Compound	Method	Remark	Result
non-crystalline Te0.53Ge0.39Sn0.08	r2SCAN with HSE06's shift	a learned potential made the glass; this method failed a lab check: Tauc gap, between like materials	calculated Tauc band gap 0.366 eV
non-crystalline Bi0.53Ti0.29La0.18Ox	r2SCAN+U with HSE06's shift	a learned potential made the glass	calculated Tauc band gap 3.507 eV; index of refraction at 633 nm 2.337
non-crystalline Se0.87Te0.08Sb0.05	r2SCAN with HSE06's shift	a learned potential made the glass; this method failed a lab check: Tauc gap, between like materials	calculated Tauc band gap 1.150 eV
non-crystalline Al0.8La0.15Ca0.05Ox	r2SCAN+U with HSE06's shift	a learned potential made the glass	calculated Tauc band gap 5.828 eV; index of refraction at 633 nm 1.752
non-crystalline Sb0.39Te0.39As0.22	r2SCAN with HSE06's shift	a learned potential made the glass; this method failed a lab check: Tauc gap, between like materials	calculated Tauc band gap 0.513 eV
non-crystalline silicon calcium lanthanum oxynitride (Si0.65Ca0.19La0.16O0.901N0.552)	r2SCAN+U with HSE06's shift	a learned potential made the glass	calculated Tauc band gap 4.847 eV; index of refraction at 633 nm 1.837
non-crystalline Te0.4Sb0.33Ge0.27	r2SCAN with HSE06's shift	a learned potential made the glass; this method failed a lab check: Tauc gap, between like materials	calculated Tauc band gap 0.437 eV
amorphous Ge11Te89	r2SCAN with HSE06's shift	a learned potential made the glass; this method failed a lab check: Tauc gap, between like materials	calculated Tauc band gap 0.472 eV
non-crystalline Te0.64Sb0.31As0.05	r2SCAN with HSE06's shift	a learned potential made the glass; this method failed a lab check: Tauc gap, between like materials	calculated Tauc band gap 0.629 eV
non-crystalline Si0.72La0.28Ox	r2SCAN+U with HSE06's shift	a learned potential made the glass	calculated Tauc band gap 6.646 eV; index of refraction at 633 nm 1.662
amorphous Si64La28Al8 oxynitride with 31% N	r2SCAN+U with HSE06's shift	a learned potential made the glass	calculated Tauc band gap 4.712 eV; index of refraction at 633 nm 1.855
non-crystalline S0.53As0.16Sb0.16Se0.15	r2SCAN with HSE06's shift	-	calculated Tauc band gap 1.889 eV; index of refraction at 1550 nm 2.544
non-crystalline Se0.88Sb0.12	r2SCAN with HSE06's shift	-	calculated Tauc band gap 1.566 eV; index of refraction at 1550 nm 2.718
amorphous In14Ga8Te73Se5	r2SCAN with HSE06's shift	-	calculated Tauc band gap 0.872 eV
non-crystalline Bi0.35La0.05Te0.6Ox	r2SCAN+U with HSE06's shift	a learned potential made the glass	calculated Tauc band gap 3.428 eV; index of refraction at 633 nm 2.247
non-crystalline Te0.66Sb0.2Se0.14	r2SCAN with HSE06's shift	-	calculated Tauc band gap 0.704 eV
non-crystalline Se0.84Sb0.09As0.07	r2SCAN with HSE06's shift	-	calculated Tauc band gap 1.554 eV; index of refraction at 1550 nm 2.729
non-crystalline Te0.49Sb0.25Se0.16In0.1	r2SCAN with HSE06's shift	a learned potential made the glass; this method failed a lab check: Tauc gap, between like materials	calculated Tauc band gap 0.879 eV
non-crystalline Se0.79Sb0.21	r2SCAN with HSE06's shift	-	calculated Tauc band gap 1.425 eV; index of refraction at 1550 nm 2.864
non-crystalline Al0.71Lu0.14Mg0.1La0.05Ox	r2SCAN+U with HSE06's shift	a learned potential made the glass	calculated Tauc band gap 5.537 eV; index of refraction at 633 nm 1.733
non-crystalline Ge0.49Se0.37In0.14	r2SCAN with HSE06's shift	a learned potential made the glass; this method failed a lab check: Tauc gap, between like materials	calculated Tauc band gap 0.474 eV
non-crystalline Te0.78Se0.12As0.1	r2SCAN with HSE06's shift	-	calculated Tauc band gap 0.772 eV
non-crystalline Se0.58Sb0.2S0.17Ge0.05	r2SCAN with HSE06's shift	-	calculated Tauc band gap 1.606 eV; index of refraction at 1550 nm 2.720
amorphous Si89La11 oxynitride with 6% N	r2SCAN+U with HSE06's shift	a learned potential made the glass	calculated Tauc band gap 6.205 eV; index of refraction at 633 nm 1.591
non-crystalline Te0.46Se0.3Sb0.24	r2SCAN with HSE06's shift	-	calculated Tauc band gap 0.911 eV; index of refraction at 1550 nm 3.917
non-crystalline Se0.51Te0.31Sb0.18	r2SCAN with HSE06's shift	-	calculated Tauc band gap 1.077 eV; index of refraction at 1550 nm 3.417
non-crystalline aluminum lanthanum boron oxynitride (Al0.79La0.14B0.07O1.286N0.143)	r2SCAN+U with HSE06's shift	a learned potential made the glass	calculated Tauc band gap 5.349 eV; index of refraction at 633 nm 1.775
non-crystalline Te0.63Sb0.29Se0.08	r2SCAN with HSE06's shift	a learned potential made the glass; this method failed a lab check: Tauc gap, between like materials	calculated Tauc band gap 0.655 eV
non-crystalline Ge0.42Te0.31Sb0.27	r2SCAN with HSE06's shift	a learned potential made the glass; this method failed a lab check: Tauc gap, between like materials	calculated Tauc band gap 0.312 eV
non-crystalline silicon lanthanum oxynitride (Si0.94La0.06O0.438N1.021)	r2SCAN+U with HSE06's shift	a learned potential made the glass	calculated Tauc band gap 4.536 eV; index of refraction at 633 nm 1.900
amorphous Al75La25 oxynitride with 11% N	r2SCAN+U with HSE06's shift	a learned potential made the glass	calculated Tauc band gap 4.954 eV; index of refraction at 633 nm 1.846
non-crystalline Te0.39Ge0.38As0.23	r2SCAN with HSE06's shift	a learned potential made the glass; this method failed a lab check: Tauc gap, between like materials	calculated Tauc band gap 0.358 eV